Te(OH)(g) dissociating to Te(g) and OH(g)
functional: CCSD(T)//ωB97X-D3(BJ)
remark: not checked against measurements
energy required to break the bond at T = 0 K: 2.60 eV

the gas-phase dissociation AlH(vinyl) → Al(vinyl) + H
functional: PBE0-D3(BJ)//ωB97X-D3(BJ)
remark: not checked against measurements
energy required to break the bond at T = 0 K: 2.00 eV

the gas-phase dissociation MoCp(CO)(NO) → MoCp(NO) + CO
functional: PBE0-D3(BJ)//ωB97X-D3(BJ)
remark: not checked against measurements; the double hybrid and the other functionals disagree; a ground state's spin is unsure
energy required to break the bond at T = 0 K: 2.17 eV

gas-phase dissociation iPr-amd → CH3CHNC(CH3)NCH(CH3)2 + CH3, parent molecule: the neutral radical of the N,N'-diisopropylacetamidinato ligand
functional: ωB97M-V//ωB97X-D3(BJ)
remark: not checked against measurements
energy required to break the bond at T = 0 K: 1.07 eV

cleavage of the RuOBr₃–Br bond in gas-phase RuOBr₄
functional: B2GP-PLYP-D3(BJ)//ωB97X-D3(BJ)
remark: not checked against measurements
energy required to break the bond at T = 0 K: 1.56 eV

gas-phase dissociation InBr3(NCMe) → InBr2(NCMe) + Br, NCMe: acetonitrile
functional: ωB97M-V//ωB97X-D3(BJ)
remark: not checked against measurements
energy required to break the bond at T = 0 K: 3.37 eV

cleavage of the InH–F bond in gas-phase InHF
functional: ωB97M-V//ωB97X-D3(BJ)
remark: not checked against measurements
energy required to break the bond at T = 0 K: 3.58 eV

gas-phase dissociation AlMe(iBu) → Al(iBu) + CH3
functional: PBE0-D3(BJ)//ωB97X-D3(BJ)
remark: not checked against measurements
energy required to break the bond at T = 0 K: 2.05 eV